DFT results

Task: estimate the DFT (r2SCAN) result for Sn substituting for Al at the Σ5 (310)[001] symmetric tilt grain boundary in θ-CuAl2 (substitutional at an Al site 1.5 Å from the GB plane, one solute per 0.91 nm²) (remark: not checked against measurements).
Answer: energy change on moving the solute from a substitutional site in bulk CuAl2 to the segregation site 0.00 eV